First-principles data

Formula  System  Theory  Remark  EB(O 1s) (adsorbate-free surface E_vac = 0, calibrated to one experimental line) [eV]  O 1s chemical shift referenced to the substrate's own O 1s line [eV]  Initial-state contribution to the substrate-referenced oxygen 1s binding-energy shift [eV]  Final-state component of the O 1s CLS (referenced to the substrate line) [eV]
monoclinic HfO2(001) after fluorination, with 7.6 F atoms/nm² in bridge sites  surface O atom (bonded to H and 2 Hf; 0.2 Å below the adsorbate-free surface's top heavy atom) beside reacted HCl (split into Cl (on Hf) and H (on O)), 0.95 nm⁻² coverage  r2SCAN ΔSCF on r2SCAN+rVV10 geometries  its lab check passed, but had no case like this; one of several forms of this termination; the surface is metastable, as it has a lower form; other products may be lower  537.93  1.49  0.41  1.08